Computed values

1. pristine (101̄0)-oriented slab of wurtzite-phase ZnO, Cl atom (in Cl3Si; bonded to Si, and to Zn of the surface; Cl-Si 2.17 Å, Cl-surface Zn 2.42 Å) of the adsorbed product of the step Si2Cl6 → SiCl3* + SiCl3* (SiCl3 = trichlorosilyl), coverage 0.75 × 10¹⁴ cm⁻²: HSE06 ΔSCF on r2SCAN+rVV10 geometries (remark: not checked against measurements; the product may have lower forms) E_B(Cl 2p3/2) − E_B(Cl 2p3/2, Cl bonded to Si in Si₂Cl₆ gas) -1.63 eV
2. F-terminated m-ZrO₂(1̄11) (18.0 F nm⁻²), reaction Zr(OiPr)* + 3 F* → Zr vacancy + ZrF3(OiPr)(g) at a top Zr atom (originally bonded to 6 F; already out on the surface, 6.4 Å from its lattice site), restructured surface, 1.33 nm² supercell: HSE06-D3(BJ)//r2SCAN+rVV10 (remark: not checked against measurements; includes a rearrangement of the surface; the surface has many rebuilt forms, and lower ones may exist; the surface is metastable, as it has a lower form) ΔE_des of the etch product 2.54 eV
3. otherwise clean InSb(110), reaction Cl* + H* → HCl(g) (recombinative desorption) at two top atoms that face each other across a trough (In-Cl and Sb-H), 1.80 nm² cell: rev-vdW-DF2//r2SCAN+rVV10 (remark: not checked against measurements) energy of reaction to the separated products 0.68 eV, pre-desorption reaction energy (to adsorbed products) 0.28 eV, energy cost of desorbing the gaseous product from the surface 0.40 eV
4. otherwise H-covered Si(110), band of the twist of SiH2 bonded to Cl and Ge (one mode per cell) at the reacting site after the step SiH2Cl2(g) → SiH2Cl* + Cl* (at two bonded surface atoms (bare Ge and bare Ge)), 1.3 nm² cell: rev-vdW-DF2 (remark: not checked against measurements; the product may have lower forms) integrated IR absorption intensity per cell, polarised along the surface normal 0.3 km/mol
5. near-interface V_Si at the polar faces of 4H-SiC under nitrided SiO₂, 1.3 Å into the 4H-SiC from interface 2, the C face, (000-1), of 4H-SiC against nitrided SiO2, at a site bonded to 2 C + 2 N, Fermi level at the VBM of 4H-SiC, against Si: r²SCAN (remark: one site in one model; the defect moves or rebonds away from this site; includes a wider rearrangement of the stack; not converged with the cell's size; not checked against measurements) formation energy (q = +2) 2.41 eV, formation energy (q = +1) 3.64 eV
6. Ti(0001) with a terrace Cl density of 3.4 per nm², etch step *TiCl2 + *Cl → TiCl3(g) (the Ti is an adatom, and takes Cl from the terrace), lateral cell area of 1.19 nm²: RPBE//r2SCAN+rVV10 (remark: not checked against measurements; its electronic state is in doubt; r2SCAN+rVV10's magnetism here may be an artefact) activation barrier from an intermediate 0.54 eV, reverse barrier height referenced to an intermediate 0.18 eV
7. bare Ta(110) surface, band of the bend of CH bonded to two C and Ru (mixed with the C-C stretch of CH bonded to two C and Ru; the 3rd highest in wavenumber of 6 such; 2 modes per cell) at the reacting site after the step RuCp2 → Ru(C5H5)* + C5H5*, lateral cell size 1.2 nm²: GGA-PBEsol (remark: not checked against measurements; the product may have lower forms) integrated IR absorption intensity per cell, polarised along the surface normal 0.1 km/mol
8. Ti5Si3 [P63/mcm], H migration by the interstitial mechanism, no tunneling, in the fastest direction, along [001]: r2SCAN+rVV10 + harmonic transition-state theory on rescaled r2SCAN geometries and vibrations (remark: not checked against measurements) log10 of the diffusion coefficient in m²/s at 100 °C -12.7, log10 of the diffusion coefficient in m²/s at 400 °C -9.8, log10 of the diffusion coefficient in m²/s at 800 °C -8.5, Arrhenius activation energy E_a of diffusion at 400 °C 0.47 eV, log₁₀[D₀/(m² s⁻¹)] at 400 °C -6.3
9. wurtzite aluminum nitride [#186], Y-vacancy pair (YAl–VAl), charge -2, spin 1/2, about Cs symmetry, nucleus: Al with 4 N at 1.86 to 1.92 Å, 1.86 Å from the atom with the most spin, mean of 2 alike: PBEsol on HSE06 geometries aluminum-27 nuclear quadrupole coupling eQV_zz/h 5.09 MHz, site spin magnetisation (Voronoi-cell integration) 0.002 electrons
10. aqueous cleavage of the Si-O bond of SiH2(SiH3)-OH (a cluster model of silicon) by acid hydrolysis with H3O⁺, 3 additional explicit water molecules, 1 M etchant, associative mechanism: ωB97M-V/C-PCM//B3LYP-D4 (remark: this method missed its lab check; the change with temperature is unreliable; probably too high, as the hydronium must stay beside the bond) log10 of the reaction rate per bond in 1/s from the Eyring equation at 80 °C with 1 M etchant 4.8, log10 of the reaction rate per bond in 1/s from the Eyring equation at 160 °C with 1 M etchant 4.7
11. Zn/Hf co-substituted AlN in the layered hexagonal phase, kept flat, with cation-site fractions of 8.33% and 8.33%, respectively, epitaxially strained to the (0001) plane of the wurtzite phase at -2% biaxial strain, single Al₄₀Zn₄Hf₄N₄₈ SQS: r2SCAN+rVV10 cell volume normalised by the number of cation sites 19.38 Å3, axial ratio 1.505, in-plane film stress, averaged over the two in-plane directions (tensile > 0) -42.5 GPa
12. C [Fd-3m], Pt on C's site, charge +1, spin 1/2, about C3v symmetry, nucleus: Pt with 7 C at 1.86 to 2.52 Å, part of the defect, 1.86 Å from the atom with the most spin: HSE (remark: transition-metal guests' couplings missed their lab check; much of the isotropic part may be the PAW potential's error; the orbital term is left out, and may be large) smallest-magnitude principal value of the ¹⁹⁵Pt hyperfine tensor -775 MHz, ¹⁹⁵Pt principal hyperfine coupling constant (second largest in magnitude) -775 MHz, largest-magnitude principal value of the ¹⁹⁵Pt hyperfine tensor 1015 MHz, ¹⁹⁵Pt isotropic hyperfine coupling, core-polarization part -198 MHz
13. free-standing Al₂O₃(001) (θ parent phase, C2/m, thickness of 6 cation layers), indexed on a 11.8 × 2.9 × 5.6 Å cell, 2×1 supercell, 2 O per face replaced by NH, per 34 Å² cell: one-shot HSE06 on r2SCAN+rVV10 orbitals and geometries (remark: not checked against measurements; sensitive to the arrangement of H) ionisation potential shift relative to the clean slab (measured from the bulk valence band maximum, averaged over the two faces) -3.25 eV
14. tetragonal (P42/nmc) Hf₀.₅Zr₀.₅O₂ co-doped with 9.38 at.% Sc and 9.38 at.% P (cation basis), fully relaxed Hf₁₃Zr₁₃Sc₃P₃O₆₄ supercell, one special quasi-random structure: GGA-PBEsol (remark: the same calculation in r2SCAN+rVV10 missed its lab check; the tetragonal cell is distorted, and is tetragonal only on average; the cell is held, and may deform if free) direction-averaged clamped-strain static permittivity 34.5, minimum principal static dielectric constant (clamped, constant strain) 23.4, second-largest principal static permittivity at constant strain 32.0, maximum principal value of the clamped static dielectric tensor (constant strain) 48.1
15. reaction of the OH⁻ anion with Si(OSiH₃)F₂–OSiH₃ (model compound for SiO₂) that cleaves the Si–O linkage in water, without additional explicit water molecules, etchant 1 mol L⁻¹, associative route: r2SCAN-D4/SMD//B3LYP-D4 (remark: this method missed its lab check; with so few waters the barrier may be far off) activation free energy at 25 °C (largest rise from the reactants or any earlier minimum) 67.0 kJ mol⁻¹, log10 of the reaction rate per bond in 1/s from the Eyring equation at 25 °C with 1 M etchant 1.1
16. reaction Ti(CH3)2Cp2* → Ti(CH3)Cp2* + CH3* on N/Ti-terminated TiN(100): harmonic transition-state theory on RPBE//rev-vdW-DF2 (remark: the barrier may be too low, as DFT didn't follow the whole path; the reactant is unbound in this method, so this means little) log10(k_1/s⁻¹), forward step, T = 200 °C 7.2, log10(k_1/s⁻¹), forward step, T = 300 °C 8.3, log10(k_1/s⁻¹), forward step, T = 400 °C 9.1